Calculated properties

At the a learned potential, harmonic, on a structure that the potential relaxed and DFT didn't level, KSrCoF6 (P-1) shows a lowest optical phonon at Γ (negative if imaginary) by a learned potential of 66 cm⁻¹, a highest phonon at Γ without the LO shift by a learned potential of 842 cm⁻¹, a lowest phonon among the waves that double the cell (negative if imaginary) by a learned potential of 37 cm⁻¹, a most imaginary phonon (negative, or 0 if there is none) by a learned potential of 0 cm⁻¹, a top of the phonon spectrum by a learned potential of 842 cm⁻¹ and a mean phonon frequency by a learned potential of 266 cm⁻¹.
At the HSE06 hybrid DFT level, CuAu-ordered Ga0.5Al0.5As shows a calculated band gap of 1.85 eV.
At the r2SCAN+U level, Cs2NiAuO4 (C2/m, #12) shows a density of 5.20 g/cm³ and an energy above competing phases of 0 meV/atom.
According to HSE06 hybrid DFT, RbCdBr3 (Pm-3m) has a calculated band gap of 1.97 eV.
At the r2SCAN meta-GGA level, CeZnSi (P63/mmc) shows a volume of 21.5 Å³ per atom.
At the r2SCAN meta-GGA level, Yb3Au4 (R-3, #148) shows a density of 13.85 g/cm³, an energy above competing phases of -19 meV/atom, a cohesive energy of 3.73 eV/atom and a states at Fermi level of 0.69 per eV per atom.
At the rev-vdW-DF2 level, CsAs4O6F (P1, #1) shows an energy of formation of -1.48 eV per atom.
According to r2SCAN meta-GGA, K4Cu3MnF12 (P42/mmc) has a density of 3.89 g/cm³, an energy above competing phases of -1 meV/atom and a cohesive energy of 3.99 eV/atom.
According to r2SCAN meta-GGA, LuFe2Ge2 (Pbcm, #57) has an energy of formation of -0.34 eV per atom.
According to r2SCAN meta-GGA, CoPdGe2 (Pmc21, #26) has a calculated band gap of 0.00 eV.
At the DD-r2SCANH with spin-orbit coupling level, ordered Cs0.5Na0.5Cu3S2 (R3m, #160) shows an excess of the least direct gap over the band gap by DD-r2SCANH of 0.00 eV.
At the r2SCAN meta-GGA level, LiFe5S8 (P-42m, #111) shows a net moment of 0.36 μB per atom.